DFT results

| crystal | system | method | remark | result |
|---|---|---|---|---|
| clean TiN (100) facet | bis(ethylcyclopentadienyl)ruthenium adsorbed on a full inhibitor layer of methanethiol (bound by MeSH → CH3S* + ½ H2; 6.2 per nm²), cell footprint 1.78 nm² | transition-state theory on r²SCAN+rVV10 | not checked against measurements; with estimated vibrations | Arrhenius E_des for intact molecular desorption at 250 °C 0.65 eV; log10 of the attempt frequency for molecular desorption in s⁻¹ at 250 °C 18.2; log10 of the first-order rate constant for molecular desorption in s⁻¹ at 150 °C 10.4; log10 of the first-order rate constant for molecular desorption in s⁻¹ at 250 °C 11.9; log10 of the first-order rate constant for molecular desorption in s⁻¹ at 350 °C 12.9 |
| amorphous Al2O3 with 7.2 OH per nm² | MoCl5 adsorbed on a full inhibitor layer of ethanol (bound by EtOH + OH* → C2H5O* + H2O; 5.4 per nm²), less one molecule per cell,, 1.11 nm² cell | transition-state theory on optB88-vdW//r²SCAN+rVV10 | not checked against measurements; one patch of a glass that a learned potential made; the slab has a lower form; with estimated vibrations | Arrhenius E_des for intact molecular desorption at 400 °C 1.00 eV; log10 of the first-order rate constant for molecular desorption in s⁻¹ at 250 °C 9.8; log10 of the first-order rate constant for molecular desorption in s⁻¹ at 400 °C 12.0 |
| amorphous SiO2 with 4.1 OH per nm² | bis(ethylcyclopentadienyl)ruthenium adsorbed on a full inhibitor layer of HCOOH (bound by HCOOH + OH* → CHO2* + H2O; 4.1 per nm²), less one molecule per cell,, 1.45 nm² cell | transition-state theory on optB88-vdW//r²SCAN+rVV10 | not checked against measurements; one patch of a glass that a learned potential made; the slab has a lower form; with estimated vibrations | Arrhenius E_des for intact molecular desorption at 250 °C 0.92 eV; log10 of the first-order rate constant for molecular desorption in s⁻¹ at 150 °C 7.3; log10 of the first-order rate constant for molecular desorption in s⁻¹ at 250 °C 9.4; log10 of the first-order rate constant for molecular desorption in s⁻¹ at 350 °C 10.8 |
| a-WO3 surface (4.1 OH nm⁻²) representing the native oxide of tungsten | MoO2Cl2 adsorbed on a full inhibitor layer of ethanol (bound by EtOH + OH* → C2H5O* + H2O; 3.4 per nm²), cell footprint 1.46 nm² | transition-state theory on HSE06-D3(BJ)//r²SCAN+rVV10 | not checked against measurements; one patch of a glass that a learned potential made; with estimated vibrations | Arrhenius E_des for intact molecular desorption at 400 °C 0.86 eV; log10 of the first-order rate constant for molecular desorption in s⁻¹ at 250 °C 8.8; log10 of the first-order rate constant for molecular desorption in s⁻¹ at 400 °C 10.7; log10 of the first-order rate constant for molecular desorption in s⁻¹ at 550 °C 11.9 |
| pristine Ru(0001) | trimethylamine adsorbed, cell footprint 1.01 nm² | transition-state theory on r²SCAN+rVV10 | - | Arrhenius E_des for intact molecular desorption at 250 °C 1.45 eV; log10 of the attempt frequency for molecular desorption in s⁻¹ at 250 °C 17.0; log10 of the first-order rate constant for molecular desorption in s⁻¹ at 150 °C -0.3; log10 of the first-order rate constant for molecular desorption in s⁻¹ at 250 °C 3.0; log10 of the first-order rate constant for molecular desorption in s⁻¹ at 350 °C 5.3; log10 of the first-order rate constant for molecular desorption in s⁻¹ at 450 °C 6.8 |
| amorphous Ta2O5 surface bearing 4.7 OH groups per nm² | bis(cyclopentadienyl)ruthenium adsorbed, cell footprint 1.27 nm² | transition-state theory on r²SCAN+rVV10 | not checked against measurements; one patch of a glass that a learned potential made; the slab has a lower form | Arrhenius E_des for intact molecular desorption at 250 °C 1.03 eV; log10 of the attempt frequency for molecular desorption in s⁻¹ at 250 °C 16.7; log10 of the first-order rate constant for molecular desorption in s⁻¹ at 150 °C 4.4; log10 of the first-order rate constant for molecular desorption in s⁻¹ at 250 °C 6.8; log10 of the first-order rate constant for molecular desorption in s⁻¹ at 350 °C 8.3; log10 of the first-order rate constant for molecular desorption in s⁻¹ at 450 °C 9.5 |
| unpassivated, adsorbate-free p(2x2) Si0.5Ge0.5(100) with buckled surface dimers | GeH4 adsorbed, cell footprint 1.22 nm² | transition-state theory on r²SCAN+rVV10 | not checked against measurements; one random arrangement of the alloy | Arrhenius E_des for intact molecular desorption at 250 °C 0.40 eV; log10 of the attempt frequency for molecular desorption in s⁻¹ at 250 °C 14.8; log10 of the first-order rate constant for molecular desorption in s⁻¹ at 150 °C 10.0; log10 of the first-order rate constant for molecular desorption in s⁻¹ at 250 °C 11.0; log10 of the first-order rate constant for molecular desorption in s⁻¹ at 350 °C 11.6; log10 of the first-order rate constant for molecular desorption in s⁻¹ at 450 °C 12.0 |
| pristine W(110) | MoCl5 adsorbed on a full inhibitor layer of thiophene (bound by thiophene → C4H4S*; 2.7 per nm²), cell footprint 1.48 nm² | transition-state theory on optB88-vdW//r²SCAN+rVV10 | not checked against measurements; the adsorbed precursor is ionized, so this holds only at about one per cell; with estimated vibrations | Arrhenius E_des for intact molecular desorption at 400 °C 1.58 eV; log10 of the first-order rate constant for molecular desorption in s⁻¹ at 250 °C 1.6; log10 of the first-order rate constant for molecular desorption in s⁻¹ at 400 °C 5.0; log10 of the first-order rate constant for molecular desorption in s⁻¹ at 550 °C 7.2 |